- a shorted capacitor of wurtzite Ga0.67Sc0.33N (0001) between CoAl(110) electrodes, 8 cation planes thick, ordered alloy with zigzag chains of the rarer cation, CsCl-type CoAl strained to fit the film, abrupt single-domain model: r2SCAN+rVV10 (remark: not checked against measurements) lower principal value of the electrode's lattice-mismatch strain when fitted to the film (positive if stretched) -6.6 %, higher principal misfit strain in the electrode fitted to the film (+ tensile, − compressive) 1.6 %